[r²SCAN] As₃In₄N [P-4m2], V_In⁰ (next to 2 N), 32-atom supercell (remark: doubtful: the moment doesn't fit the electron count, so bands are partly filled on this k-mesh): total magnetic moment per cell = 1.74 μ_B, largest single-site spin moment (m_max) = 0.788 μ_B
[HISS] Al₂C₂CrHf₃ [P3m1], V_Al⁰ (12-fold site), 32-atom supercell: total magnetic moment per cell = 7.358 μ_B, largest single-site spin moment (m_max) = 2.601 μ_B
[SOGGA] CsCuS [Cmcm], Cl_S, 1 in every 12 substituted: total magnetic moment per cell = 0.999 μ_B, largest single-site spin moment (m_max) = 0.155 μ_B
[r²SCAN] GaLa₃MnSe₇ [P6₃], V_Se⁰ (site 2 of 3), 24-atom supercell (remark: not the ground state): total magnetic moment per cell = 10 μ_B, largest single-site spin moment (m_max) = 4.350 μ_B
[r²SCAN+D3(BJ)] reidite (ZrSiO4) [I41/a], Sb substituting for Zr, 1 in 4 (remark: doubtful: the moment doesn't fit the electron count, so bands are partly filled on this k-mesh): total magnetic moment per cell = 0.872 μ_B, largest single-site spin moment (m_max) = 0.224 μ_B
[r²SCAN+rVV10] AlBGaN₃ [Cc], V_B⁰, 36-atom supercell (remark: doubtful: the cell, or its vacuum, may be too small for this result): total magnetic moment per cell = 1 μ_B, largest single-site spin moment (m_max) = 0.410 μ_B
[PBEsol] I₆KScTl₂ [R3], Te_I (site 1 of 2), 1 in every 18 substituted: total magnetic moment per cell = 1 μ_B, largest single-site spin moment (m_max) = 0.335 μ_B
[PBEsol+U] Cl₆KLiMn [P312], Clᵢ⁰, 27-atom supercell: total magnetic moment per cell = 10 μ_B, largest single-site spin moment (m_max) = 3.757 μ_B
[PBEsol] K₂N₂O₅ [P1], V_K⁰ (6-fold site), 54-atom supercell: total magnetic moment per cell = 1 μ_B, largest single-site spin moment (m_max) = 0.065 μ_B
[r²SCAN] FO₂Ta [Imma], Hf_Ta, 1 in every 8 substituted (remark: doubtful): total magnetic moment per cell = 0.335 μ_B, largest single-site spin moment (m_max) = 0.046 μ_B
[MGGAC] InGa2Al5N8 [P-4m2], neutral N vacancy (next to 2 Al, 1 Ga and 1 In), 32-atom cell: total magnetic moment per cell = 1.005 μ_B, largest single-site spin moment (m_max) = 0.123 μ_B
[revTPSS] Pb3SnS4 [Amm2], neutral S-on-Pb antisite (site 1 of 2), 24-atom cell: total magnetic moment per cell = 1.999 μ_B, largest single-site spin moment (m_max) = 0.566 μ_B
[r²SCAN] S₃Ti₂ [R-3], Co_Ti (site 2 of 3), 1 in every 12 substituted (remark: doubtful): total magnetic moment per cell = 1.247 μ_B
[r²SCAN+rVV10] wurtzite-derived MoN₄Zn₃, S_N (site 2 of 3), 1 in every 16 substituted: total magnetic moment per cell = 1 μ_B, largest single-site spin moment (m_max) = 0.357 μ_B
[WC] CoLi₁₇O₁₈ [Cm], close dopant pair: total magnetic moment per cell = 4 μ_B, largest single-site spin moment (m_max) = 1.699 μ_B
[r²SCAN] OPu [R-3m], V_O⁰, 28-atom supercell: total magnetic moment per cell = 0.003 μ_B, largest single-site spin moment (m_max) = 4.593 μ_B
[r²SCAN+D3(BJ)] perovskite LaO₃V [Pnma], P_O (5-fold site), 1 in every 24 substituted (remark: not the ground state): total magnetic moment per cell = 15 μ_B, largest single-site spin moment (m_max) = 1.565 μ_B
[optPBE-vdW] BaS₄Ti [C2/c], Nb_Ti, 1 in every 8 substituted: total magnetic moment per cell = 1.003 μ_B, largest single-site spin moment (m_max) = 0.494 μ_B
[r²SCAN] Al₂Se₆Zn₃ [R3], In_Zn, 16.7% In-doped: total magnetic moment per cell = 0.969 μ_B, largest single-site spin moment (m_max) = 0.229 μ_B
[MS0] RbScTl2I6 [R3], Mg substituting for Tl (site 1 of 2), 1 in 6: total magnetic moment per cell = 1 μ_B, largest single-site spin moment (m_max) = 0.571 μ_B
[HSE12] ε-Al₈Fe₅, Sb_Al (12-fold site), 1 in every 16 substituted (remark: doubtful): total magnetic moment per cell = 22.15 μ_B
[HSE06] zinc-blende MgSe [F-43m], Cr_Mg, 3.7% Cr-doped: total magnetic moment per cell = 4 μ_B, largest single-site spin moment (m_max) = 3.649 μ_B
[PBEsol] Cd₄Te₇Zn₃ [Imm2], Sb_Cd (site 4 of 4), 1 in every 8 substituted (remark: doubtful: the moment doesn't fit the electron count, so bands are partly filled on this k-mesh): total magnetic moment per cell = 0.779 μ_B, largest single-site spin moment (m_max) = 0.260 μ_B
[r²SCAN+rVV10] wurtzite SeZn, Sn_Se, 1 in every 18 substituted: total magnetic moment per cell = 2 μ_B, largest single-site spin moment (m_max) = 0.357 μ_B